{"compound": "low-density a-InGaZnO4 (ρ = 5.53 g/cm³)", "system": "Zn atom (bonded to 4 O; 3.24 Å from the defect) at interstitial H (charge -1; as a hydroxyl; nearest metals Ga at 2.2 Å, Zn at 2.4 Å, In at 2.7 Å, Ga at 2.8 Å and Zn at 2.9 Å)", "method": "r2SCAN", "remark": "not checked against measurements; a learned potential made the glass; metals trap two of the electrons, and in HSE06 such forms are almost never as stable as charge +1; includes a lasting rearrangement of the glass; without the cell's charged background, about 0.2 eV higher per unit of positive charge; with the core hole its sign may differ", "initial-state chemical shift of the Zn 1s binding energy from its mean in the defect-free film [eV]": 0.41, "Zn 1s binding energy shift in the initial-state approximation, relative to the same atom without the defect [eV]": 0.39}
{"compound": "α-cristobalite SiO2(101) terminated by 4.9 non-geminal single silanol groups per nm²", "system": "reaction O-MoCl4* + HCOOH → O-MoCl3(O2CH)* + HCl (co-reactant's ligand exchange; following O-H* + MoCl5 → O-MoCl4* + HCl; the grafted Mo is bonded to one O of the surface), lateral cell area of 1.63 nm²", "method": "transition-state theory on HSE06-D3(BJ)//r2SCAN+rVV10", "remark": "r2SCAN+rVV10 missed its lab check on barriers; a lower path may exist", "log rate (base 10, s⁻¹ per free site) with the gas at 1 Torr as the initial state, at 100 °C": -0.1, "log rate (base 10, s⁻¹ per free site) with the gas at 1 Torr as the initial state, at 200 °C": 0.1, "log rate (base 10, s⁻¹ per free site) with the gas at 1 Torr as the initial state, at 300 °C": 0.4, "log rate (base 10, s⁻¹ per free site) with the gas at 1 Torr as the initial state, at 400 °C": 0.5, "log10[k(100 °C)/s⁻¹], starting from the adsorbed state": 2.2, "log10[k(200 °C)/s⁻¹], starting from the adsorbed state": 4.5}